| compound | case | functional | remark | minimum harmonic wavenumber among the band's modes [1/cm] | harmonic wavenumber of the highest mode in the band [1/cm] |
|---|---|---|---|---|---|
| hydroxylated monoclinic HfO2(001) slab carrying 7.6 bridging OH groups per square nanometer | band of the antisymmetric Hf-O stretch of OH bonded to two Hf (4 modes per cell) at the reacting site after the step O-H* + MoO2Cl2 → O-MoO2Cl* + HCl, simulation cell of 1.1 nm² | r²SCAN+rVV10 | such values missed their lab check in r2SCAN+rVV10; the product may have lower forms; less sure, as it couples to atoms that were held | 499 | 568 |
| α-cristobalite SiO2(101) with 4.9 single silanols per nm² | band of the rock of CH3 bonded to N (the 2nd highest in wavenumber of 3 such; 2 modes per cell) at the reacting site after the step O-Mo(NMe2)3* → O-MoH(NMe2)2* + MeN=CH2 (earlier: Mo(NMe2)4 binds at O-H and loses NMe2 as HNMe2), 1.6 nm² cell | r²SCAN+rVV10 | such values missed their lab check in r2SCAN+rVV10; the product may have lower forms | 1123 | 1135 |
| otherwise H-covered Si(110) | band of the Si-H stretch of SiH bonded to three Si (2 modes per cell) beside the reacting site before the step SiH2Cl2(g) → SiH2Cl* + Cl* (at two bonded surface atoms (bare Si and bare Si)), 1.3 nm² cell | r²SCAN+rVV10 | - | 2140 | 2155 |
| TiN(111), with a full layer of O in the places of the next N, and H on one O in three | band of the antisymmetric C-H stretch of CH3 bonded to Si (6 modes per cell) at the reacting site after the step O-H* + SiMe3(NMe2) → O-SiMe3* + HNMe2, 0.9 nm² cell | r²SCAN+rVV10 | such values missed their lab check in r2SCAN+rVV10; an idealized termination; the product may have lower forms | 3095 | 3120 |